First-principles data

Within r²SCAN ΔSCF on HSE06 geometries, a Zn atom (bonded to 5 O at 1.96 to 2.20 Å; 2.7 Å into the amorphous InGa3Zn2O8 from the interface) in a stack of amorphous HfO₂ film on amorphous InGa₃Zn₂O₈ (remark: atoms' shifts narrowly missed their lab check; one small model of the interface) is found to have a Zn 2p core-electron binding energy shift (ΔCEBE), with the a-InGa₃Zn₂O₈ interior average set to zero of -0.12 eV.

the reaction Mo((CH3)3CNH)((CH3)3CN)(NH2)* → Mo((CH3)3CN)(NH2)* + (CH3)3CNH* on Mo/N-terminated β-Mo2N(001) was studied in harmonic transition-state theory on optB88-vdW//rev-vdW-DF2 (remark: the same calculation in rev-vdW-DF2 missed its lab check on barriers; the program warned about an electronic state), where its log10 of the forward rate coefficient in s⁻¹ at 200 °C equals 7.8, its log10 of the forward rate coefficient in s⁻¹ at 300 °C equals 8.8, its log10 of the forward rate coefficient in s⁻¹ at 400 °C equals 9.6 and its common logarithm of the rate constant of the back reaction in s⁻¹ per site, at 300 °C and unit coverages equals 7.5.

Within scalar-relativistic r²SCAN, an isolated pair of neutral Rh and Te atoms (lowest electronic state found, relative to the separate atoms) (remark: not checked against measurements) is found to have a potential energy of interaction with the atoms 0.35 Å apart of 8878.3 eV, a potential energy of interaction with the atoms 0.4 Å apart of 6128.2 eV, a potential energy of interaction with the atoms 0.45 Å apart of 4429.6 eV, a potential energy of interaction with the atoms 0.5 Å apart of 3297.4 eV, a potential energy of interaction with the atoms 0.6 Å apart of 1880.1 eV and a potential energy of interaction with the atoms 0.7 Å apart of 1080.8 eV.

Within r²SCAN with semicore states, an O atom (bonded to 1 In, 1 Ga and 1 Zn at 1.91 to 2.02 Å) in amorphous indium gallium zinc oxide with an atomic ratio of In:Ga:Zn = 1:3:2 (defect-free, quenched sample 1) (remark: such values missed their lab check; a learned potential made the glass) is found to have a ¹⁷O C_Q of 5.14 MHz.

Within HSE06, hydrogen-occupied oxygen vacancy (one H) in a-In-Ga-Zn-O, metal atomic ratio In:Ga:Zn = 2:3:1 (remark: a learned potential made the glass; not checked against measurements; leaves out levels buried in the valence band; some of its traps are shallow in r2SCAN, and may ionise in a larger cell) is found to have a standard deviation over sites of the occupied Kohn-Sham defect level, charge -1 of 0.41 eV.

Within rev-vdW-DF2, MoCl* dissociation into Mo* and Cl* on O-precovered, Si-terminated tetragonal MoSi₂(112) (12.1 O/nm²) (1.24 nm² cell) (remark: the layer has a lower arrangement that the search missed; the saddle has no imaginary mode on a rigid slab; the surface itself rearranges; the layer rearranges into a higher form than its reference, and a lower one may exist; may include a further rebuilding of the surface) is found to have a molybdenum-chlorine distance in the activated complex (bond being broken) of 3.15 Å, a net adsorbate charge at the transition state from Bader analysis of -0.35 e and a zero-point vibrational energy correction to the forward reaction barrier of -0.01 eV.

Within r²SCAN+rVV10, one K atom on suspended single-layer 1H-WS₂ with two vertically aligned S vacancies, one per face (where it lands) is found to have a K Bader charge of 0.89 e, a site-projected moment of K (Hirshfeld scheme) of 0.01 Bohr magnetons, a total magnetization of 1 Bohr magnetons and a shortest K–W distance d_min of 3.70 Å.

Si₂H₆ on O-terminated TiN(111), with a full O layer occupying the next N layer's sites (coverage 1.08 per nm², intact) was studied in r²SCAN+rVV10 (remark: an idealized termination; at best metastable, as a reacted form is lower in r2SCAN+rVV10), where its work function shift upon adsorption equals 0.02 eV.

Within PBE0-D3(BJ)//ωB97X-D3(BJ), the O-loss channel forming SeOCl⁻ in DEA to gaseous SeO₂Cl (remark: not checked against measurements; a ground state's spin is unsure) is found to have a thermodynamic threshold (T = 0 K) of 0.34 eV.

a (001)-oriented SrTiO₃/CaZrO₃ perovskite superlattice (1 and 1 cation planes in turn, stress-free) was studied in HSE06 on r²SCAN+rVV10 geometries (remark: not checked against measurements), where its E − 0.5 E(perovskite SrTiO₃) − 0.5 E(perovskite CaZrO₃) equals 133.0 meV per formula unit.

Within ωB97M-V//PBE0-D3(BJ), the gas-phase reaction MoCp(allyl)(CO)2 + H2 → MoCpH(CO)2 + propene (remark: not checked against measurements; oxidative addition wasn't searched) is found to have a one-step activation enthalpy at 298 K relative to the separated reactants of 214.1 kJ/mol, a single-step activation free energy from separated reactants at 298 K and 1 bar of 246 kJ/mol, a single-step activation free energy from separated reactants at 500 K and 1 bar of 269 kJ/mol and a single-step activation free energy from separated reactants at 700 K and 1 bar of 293 kJ/mol.

the first transition state in the aqueous cleavage of the Si-H bond of SiH(SiH3)2-H (a cluster model of silicon) by HF2⁻ (3 further explicit waters, etchant at 1 mol/L, associative path; at this point: Si-F forms and 2 H transfers) was studied in B3LYP-D4/C-PCM, where its distance between the central Si and the leaving H equals 1.487 Å, its unsigned wavenumber of the imaginary mode equals 146 cm-1, its Si-F distance (forming bond) equals 2.099 Å and its bond angle between the attacking and departing groups equals 83 degrees.

the reaction Rh(acac)(cod)* → Rh(cod)* + acac* on Rh(111) precovered with 5.1 H per nm² (1.57 nm² cell, acac: acetylacetonate, cod: 1,5-cyclooctadiene) was studied in optB88-vdW//rev-vdW-DF2 (remark: the same calculation in rev-vdW-DF2 missed its lab check on clean surfaces' barriers; DFT didn't follow the whole path; an earlier saddle may be higher; the clean surface's value is doubtful), where its transition-state destabilisation relative to the clean surface, both energies referenced to the gas (positive = less stable) equals 0.07 eV.

An O atom (bonded to 4 In; 3.74 Å from the defect) at interstitial H (charge +1; as a hydroxyl; nearest metals In at 2.6 Å, In at 2.6 Å, In at 2.7 Å, In at 2.8 Å and Zn at 3.5 Å) in amorphous indium gallium zinc oxide with an atomic ratio of In:Ga:Zn = 5:1:6 was studied in r²SCAN (remark: such values missed their lab check; a learned potential made the glass; includes a lasting rearrangement of the glass), where its ¹⁷O C_Q equals 2.18 MHz and its quadrupolar asymmetry equals 0.29.

Within r²SCAN+rVV10, the tetragonal (P42/nmc) phase of Hf₀.₅Zr₀.₅O₂ doped with Mg on 6.25% of cation sites, with 3.12% of the O sites vacant for charge compensation (clamped to the polar phase's (111) plane at +2% biaxial strain, in its own lowest orientation, one quasi-random Hf15Zr15Mg2O62 cell) (remark: not checked against measurements; the tetragonal cell is distorted, and is tetragonal only on average) is found to have a shortest lattice parameter of the pseudocubic cell of 5.092 Å, a second-longest pseudocubic lattice parameter of 5.098 Å and a longest cell edge in the pseudocubic setting of 5.187 Å.

Within RPBE//rev-vdW-DF2, the reaction CH3CO* + O* → CH2CO* + OH* on Ir(111) (remark: the barrier may be too low, as DFT didn't follow the whole path) is found to have an activation energy relative to the separately adsorbed reactants of 1.39 eV.

gaseous Ru(Me-amd) (name: (N,N'-dimethylacetamidinato)ruthenium) was studied in ωB97M-V without VV10//ωB97X-D3(BJ) (remark: not checked against measurements; a ground state's spin is unsure), where its mean static electronic polarizability volume α′ equals 16.6 Å3.

hydrogen interstitial (H_i) in a-In-Ga-Zn-O with In:Ga:Zn = 3:1:2 (168-atom sample no. 2, Fermi level at the conduction band minimum, against ½H2) was studied in HISS (remark: a learned potential made the glass; not checked against measurements; includes a lasting rearrangement of the glass), where its most-stable-site formation energy (charge -1, OH plus two adjacent trapped electrons) equals 0.03 eV.

Ga in place of one Al atom 4.2 Å below the Al/Ni-terminated NiAl(110) surface was studied in BEEF-vdW on rescaled rev-vdW-DF2 geometries (remark: the same calculation in rev-vdW-DF2 missed its lab check on pure metals), where its substitutional impurity formation energy (μ_Ga set by gaseous GaH₃ minus 3/2 H₂, μ_Al by bulk solid Al) equals -0.75 eV.

polar Pca2₁ ZrO₂ containing Sb on 12.5% of cation sites together with compensating O-site vacancies on 3.12% of O sites (stress-free, one quasi-random Zr28Sb4O62 cell, uniform polarization reversal with the polar and spacer layers swapping roles) was studied in PBEsol (remark: the same calculation in r2SCAN+rVV10 missed its lab check; real films switch at far lower fields), where its intrinsic switching field from the maximum slope of the energy path, forward equals 8.1 MV/cm and its intrinsic coercive field from the maximum slope of the switching path, backward equals 2.7 MV/cm.

A Si atom (bonded to 4 Si at 2.34 to 2.47 Å; 1.3 Å into the Si from the interface) in a stack of Si₃N₄/Si(001) was studied in r²SCAN ΔSCF on HSE06 geometries (remark: atoms' shifts narrowly missed their lab check; one small model of the interface; the frozen core made Si's shifts 12% too large in test molecules), where its Si 2p core-level shift with respect to the mean binding energy in the silicon interior equals -0.04 eV.

Within rev-vdW-DF2, W in place of one Si atom 2.6 Å below the Si-terminated MnP-type RhSi(011) surface (axes b < a < c) (remark: a whole plane shifted sideways, so it may depend on the slab's size) is found to have a vertical offset of W above the highest atoms of the clean substrate of -2.29 Å, a deviation of the tungsten atom from the regular lattice position of 0.27 Å, a closest tungsten–rhodium contact distance of 2.38 Å, a closest tungsten–silicon contact distance of 2.81 Å, a Bader charge of the tungsten atom of 1.09 e and a largest shift in a host atom's position of 0.46 Å.

Within r²SCAN, a Ge dangling bond (backed by two Si and one Ge) with added H near the interface of SiO2 on relaxed Si0.5Ge0.5(001) (0.5 Å into the Si0.5Ge0.5 from interface 2) (remark: one site in one model; shallow levels aren't counted; a lower structure may be missing) is found to have a q (E_VBM ≤ E_F ≤ E_CBM, Si₀.₅Ge₀.₅) of 0.00 e.

the gas-phase reaction Al(N(CH3)2)2(iPr-amd) → Al(CH3CH(CH3)NC(CH3)NCHCH3)(N(CH3)2)2 + CH3 (iPr-amd: N,N'-diisopropylacetamidinate) was studied in r²SCAN+rVV10//PBE0-D3(BJ) (remark: not checked against measurements), where its reaction enthalpy at 298 K equals 284.0 kJ/mol.

the aqueous cleavage of the Si-O bond of Si(OH)3-OAl(OH)3⁻ (a cluster model of a silicate of Al) by H3PO4 (3 further explicit waters, etchant at 1 mol/L, associative path) was studied in ωB97M-V/SMD//B3LYP-D4 (remark: this method missed its lab check; the metal has fewer neighbors than in many solids, so may react far more easily than its film; the metal may hold too few waters; forms with a further bridge, which can be much lower, were left out), where its Gibbs free energy barrier at 25 °C (largest rise from the reactants or any preceding minimum) equals 71.6 kJ/mol and its log10 of the per-bond transition state theory rate in s⁻¹ at 25 °C in 1 M etchant equals 0.2.

Chromium incorporated on the gallium sublattice (Cr_Ga) in wurtzite gallium mononitride (charge +1, spin 1, about C3v symmetry, nucleus: Ga with 4 N at 1.94 to 1.95 Å, 5.52 Å from the atom with the most spin, mean of 3 alike) was studied in r²SCAN on HSE06 geometries, where its local spin population from Voronoi analysis equals 0.000 electrons.

ferroelectric orthorhombic (Pca2_1) Hf₀.₅Zr₀.₅O₂(001) sandwiched between RuAl(110) electrodes under short-circuit conditions (8 cation planes thick, ordered alloy, CsCl-type RuAl strained to fit the film, abrupt single-domain model, polarization counted from cubic fluorite, polarized from bottom to top, with one O moved from the film's outermost layer into the electrode at the bottom interface, one per 79 Å², neutral cell, planes counted from the interface that the polarization points away from) was studied in r²SCAN+rVV10 (remark: not checked against measurements), where its mean QTAIM charge of the cations in cation plane 1 equals 2.45 e, its mean QTAIM charge of the cations in cation plane 2 equals 2.67 e, its mean QTAIM charge of the cations in cation plane 3 equals 2.67 e, its mean QTAIM charge of the cations in cation plane 4 equals 2.67 e, its mean QTAIM charge of the cations in cation plane 5 equals 2.67 e and its mean QTAIM charge of the cations in cation plane 6 equals 2.67 e.

An O atom (bonded to O and Ga of the surface) of adsorbed atomic O on amorphous InGaZnO4 with 6.9 OH per nm² (coverage 0.86 per nm²) was studied in r²SCAN ΔSCF on r²SCAN+rVV10 geometries (remark: not checked against measurements; one small patch, and a learned potential made the glass; the surface is metastable, as it has a lower form; a bond of the surface opens; less sure, as electrons probably drifted into a level that the hole pulls down), where its O 1s BE shift from O with 2 bonded H neighbors in H₂O vapor equals -3.61 eV and its O 1s core-level shift minus its initial-state part, relative to O bonded to 2 H in gas-phase H₂O equals -3.76 eV.

the gas-phase ion-pair formation e⁻ + InH(NMe3) → In(NMe3)⁺ + H⁻ + e⁻ was studied in r²SCAN-D4//ωB97X-D3(BJ) (remark: not checked against measurements), where its thermodynamic threshold (T = 0 K) equals 6.72 eV.

the gas-phase protolysis Rh(MeCp)(chd) + HCl → Rh(chd)Cl + MeCpH (MeCpH: 1-methylcyclopentadiene, chd: 1,3-cyclohexadiene) was studied in ωB97X-D3(BJ), where its new Rh–Cl bond length in the first product equals 2.25 Å, its MBO(Rh–Cl) for the new bond in the first product equals 0.84, its partial atomic charge (Hirshfeld) on Rh in product 1 equals 0.31 e, its H-C distance (new bond, second product) equals 1.11 Å and its second-product Mayer bond order for the newly created H–C bond equals 0.92.

Within r²SCAN+rVV10//rev-vdW-DF2, surface-bound cyclo[CH₂CH₂CH₂CHCH] on Si-terminated TiSi₂(111) in the C54 structure (remark: the same calculation in rev-vdW-DF2 missed its lab check) is found to have an adsorption energy ΔE_ads (exothermic negative) of -0.87 eV and a formation energy relative to CH₄(g) and H₂(g) of 4.56 eV.

Bromine incorporated on the oxygen sublattice (Br_O) in sapphire (aluminum(III) oxide) (net spin 1 μB at charge +2 and 0 μB at charge +1, in a metastable form at charge +2) was studied in HSE06 (remark: one charge is never the lowest (negative U); such barriers missed their lab check, and real ones can be far lower), where its ΔE_b for hole capture, q = +1 (classical, from potential energy curves along the configuration coordinate) equals 0.19 eV.